## Ag adatom on a free-standing 1H-WSe2 monolayer with a nearest-neighbour Se divacancy in the top layer
rev-vdW-DF2 on r2SCAN+rVV10 geometries results
remark: the same calculation in r2SCAN+rVV10 missed its lab check
−ΔE_ads at the most stable site, relative to the free atom: 2.15 eV
transition-state energy relative to the isolated atom, for passage through the sheet: 2.11 eV
energy of the lowest-energy site referenced to the adatom on the pristine sheet: -1.57 eV
energy at the through-sheet saddle point with respect to an adatom on the defect-free sheet: 2.70 eV

## one V atom on free-standing monolayer 1H-WS2 with a vacancy of one W and all its six S neighbours
r2SCAN+rVV10 results
remark: this method missed its lab check; the empty opening is metastable
−ΔE_ads at the most stable site, relative to the free atom: 6.74 eV
adsorption energy at the most stable site relative to bulk V, negative if more stable than the bulk: -1.82 eV
energy of the lowest-energy site referenced to the adatom on the pristine sheet: -4.79 eV

## one Ta atom on free-standing monolayer 1H-TaS2 with O in place of one S of the upper face
rev-vdW-DF2 results
remark: the same calculation in r2SCAN+rVV10 missed its lab check
−ΔE_ads at the most stable site, relative to the free atom: 7.90 eV
transition-state energy relative to the isolated atom, for passage through the sheet: -5.20 eV
adsorption energy at the most stable site relative to bulk Ta, negative if more stable than the bulk: 0.36 eV
ΔETS for passing through the sheet (ref. bulk Ta): 3.05 eV
energy of the lowest-energy site referenced to the adatom on the pristine sheet: -0.56 eV
energy at the through-sheet saddle point with respect to an adatom on the defect-free sheet: 2.13 eV

## single In atom on S-deficient freestanding monolayer 1T-ZrS2, one S atom removed from the top surface
rev-vdW-DF2 on r2SCAN+rVV10 geometries results
remark: the same calculation in r2SCAN+rVV10 missed its lab check; a site away from the opening is lower
−ΔE_ads at the most stable site, relative to the free atom: 2.28 eV
energy of the lowest-energy site referenced to the adatom on the pristine sheet: 0.21 eV

## single Cd atom on freestanding 1H-WS2 monolayer with an S divacancy formed by removing the top and bottom S atoms of one column
r2SCAN+rVV10 results
remark: this method missed its lab check
−ΔE_ads at the most stable site, relative to the free atom: 0.31 eV
transition-state energy relative to the isolated atom, for passage through the sheet: 4.67 eV
adsorption energy at the most stable site relative to bulk Cd, negative if more stable than the bulk: 1.02 eV
ΔETS for passing through the sheet (ref. bulk Cd): 5.99 eV
energy of the lowest-energy site referenced to the adatom on the pristine sheet: -0.10 eV
energy at the through-sheet saddle point with respect to an adatom on the defect-free sheet: 4.88 eV

## Rh adatom on a free-standing 1H-TaS2 monolayer containing a single top-layer S vacancy
r2SCAN+rVV10 on rev-vdW-DF2 geometries results
remark: this method missed its lab check; noisy, as this method makes the sheet falsely magnetic
−ΔE_ads at the most stable site, relative to the free atom: 5.19 eV
transition-state energy relative to the isolated atom, for passage through the sheet: -2.86 eV
energy of the lowest-energy site referenced to the adatom on the pristine sheet: -1.22 eV
energy at the through-sheet saddle point with respect to an adatom on the defect-free sheet: 1.11 eV

## one Ti adatom on unsupported graphene with one missing C atom, under 6% biaxial tension
r2SCAN+rVV10 results
remark: this method missed its lab check
−ΔE_ads at the most stable site, relative to the free atom: 8.83 eV
transition-state energy relative to the isolated atom, for passage through the sheet: -6.96 eV
adsorption energy at the most stable site relative to bulk Ti, negative if more stable than the bulk: -3.95 eV
ΔETS for passing through the sheet (ref. bulk Ti): -2.08 eV
energy of the lowest-energy site referenced to the adatom on the pristine sheet: -6.58 eV
energy at the through-sheet saddle point with respect to an adatom on the defect-free sheet: -4.71 eV

## cubic Cu [Fm-3m, No. 225], interstitial N paired with W substituting for Cu, 1.86 Å pair in a 108-site cell, 4 host atoms common to both first shells, N–Cu coordination number 5
PBEsol on rescaled r2SCAN geometries results
remark: not checked against measurements
binding energy Eb (positive values indicate an attractive interaction): 1.316 eV